Calculations on Al2 Cu1 Na1 Te4 [C2/m] with r2SCAN+rVV10 yield a ΔHf of -0.54 eV atom⁻¹.

Calculations on Mg8 N16 Sn7 Ti1 [Pmc2_1] with r2SCAN yield a ΔHf of -0.61 eV atom⁻¹.

Calculations on Mn5 O18 Ti4 [C2/m] with r2SCAN+U yield a ΔHf of -2.45 eV atom⁻¹.

With r2SCAN, we obtain for Ba2 Cu2 K1 Rb3 [P3m1] a ΔHf of 0.01 eV atom⁻¹.

As measured, AgGaTe2 (I-42d) has a formation enthalpy of -119.6 kJ/mol (298 K, EMF). With HSE06, we obtain for silver gallium telluride [Pna2_1] a ΔHf of -0.40 eV atom⁻¹.

With r2SCAN, we obtain for VIrGe [F-43m] a ΔHf of -0.56 eV atom⁻¹.

With r2SCAN+rVV10, we obtain for ordered AlTe0.5Se0.5 [R3m] a ΔHf of -0.59 eV atom⁻¹.

With PBEsol, we obtain for Pt9 Sn1 Ti2 [P4/mmm] a ΔHf of -0.73 eV atom⁻¹.